Computed values

DFT (r2SCAN) gives AgCu2PS4 (space group Pmn21) a conduction-band density-of-states effective mass of 0.27 m_e, a conduction band effective density of states Nc at 300 K of 3.5e+18 cm⁻³, a spacing of the two lowest CBs of 0.38 eV, a hole effective mass of 0.83 m_e, a mh* (DOS) of 0.84 m_e and a VB effective density of states at 300 K of 1.9e+19 cm⁻³.

DFT (r2SCAN) predicts that La3Pt4Al2 (space group C2/m) has a λ at the reflectance dip of 470 nm and a reflectance at the local minimum of the reflection spectrum of 41 %.

DFT (r2SCAN) predicts that GaCuIrMg3Y3 (space group P-6) has a Ga quadrupolar coupling constant CQ (absolute value) of 19.3 MHz and a highest Ga NQR frequency of 9.63 MHz.

DFT (r2SCAN) gives RhS2 (space group Pa-3) a rhodium electric field gradient (Vzz) of -2.41 ×10²¹ V/m², an asymmetry parameter of the electric field gradient at Rh of 0.05, a sulfur electric field gradient (Vzz) of 15.2 ×10²¹ V/m², an asymmetry parameter of the electric field gradient at S of 0.01, a S quadrupolar coupling constant CQ (absolute value) of 25.5 MHz and a highest S NQR frequency of 12.7 MHz.

r2SCAN+rVV10 gives potassium chromium plutonium selenide (K3CrPu2Se6) (space group C2/m) a conduction-band density-of-states effective mass of 3.6 m_e, a conduction band effective density of states Nc at 300 K of 1.7e+20 cm⁻³, a spacing of the two lowest conduction bands in the spin channel of the CBM of 0.00 eV, an energy offset to the CBM of the other spin channel of 1.10 eV, a hole effective mass of 0.72 m_e and a mh* (DOS) of 0.67 m_e.

r2SCAN+U+rVV10 gives C6H12CaMnO12 (space group C2/c) a saturation magnetization of 0.20 T.

DFT (r2SCAN) gives Ti5Si3 (space group P63/mcm) (remark: metallic, and in good metals electrons carry most of the heat) a κel at 300 K from the Wiedemann–Franz relation of 16 W/m·K, a Pugh's ratio B/G of 1.44, a longitudinal wave velocity of 8.06 km s⁻¹, a transverse sound velocity of 4.84 km s⁻¹, a mean sound velocity vm of 5.35 km s⁻¹, a ΘD of 642 K and a minimum phonon thermal conductivity of 1.6 W/m·K. When Ti5Si3 (P63/mcm) is measured, the Debye temperature is 506 K.

DFT (r2SCAN) gives LaNiCuZn intermetallic (space group R3m) a bulk modulus K of 82 GPa.

DFT (r2SCAN) predicts that Y2MgAg5 intermetallic (space group I4/mmm) has a shear modulus μ of 25.6 GPa, a Young's modulus of 69.0 GPa, a Poisson ratio of 0.35, a density of 7.40 g/cm^3, an incompressibility K of 75.5 GPa and a universal anisotropy factor AU of 1.7.

DFT (r2SCAN) gives Ti2VB2 (space group P4/mbm) a stiffness coefficient c11 of 412 GPa, a stiffness coefficient c12 of 83.2 GPa, a stiffness coefficient c13 of 109 GPa, a stiffness coefficient c33 of 338 GPa, a stiffness coefficient c44 of 183 GPa and a stiffness coefficient c66 of 159 GPa.

DFT (r2SCAN) predicts that Rh2Pt9Zn (space group P4/mmm) has a net magnetization of 0.00 Bohr magnetons per atom.

r2SCAN+rVV10 predicts that cesium cerium vanadium sulfide (CsCeVS4) (space group P2_1/m) has a me* of 9.50 m_e.

DFT (r2SCAN) gives actinium vanadium nitride (Ac3VN5) (space group I4/mcm) a net magnetization of 0.11 Bohr magnetons per atom.

r2SCAN+rVV10 predicts that Ag2BiInS4 (space group Pmn21) has a Pugh's ratio B/G of 4.06, a longitudinal wave velocity of 3.14 km s⁻¹, a transverse sound velocity of 1.35 km s⁻¹, a mean sound velocity vm of 1.53 km s⁻¹, a ΘD of 156 K and a minimum phonon thermal conductivity of 0.38 W/m·K.

r2SCAN+U gives iron titanium oxide (Fe6Ti4O15) (space group P-1) an energy above hull (E_hull) of 13 meV/atom and a density of 4.85 g/cm^3.

DFT (r2SCAN) predicts that actinium vanadium oxide (AcVO4) (space group I4_1/amd) has an Ac 6d orbital occupancy per atom of 1.0, a mean energy of the filled actinium 6d states measured from the valence band edge of -2.25 eV, an Ac 5f orbital occupancy per atom of 0.4, a mean energy of the filled actinium 5f states measured from the valence band edge of -1.61 eV, a V 3d orbital occupancy per atom of 3.0 and a mean energy of the filled vanadium 3d states measured from the valence band edge of -2.72 eV.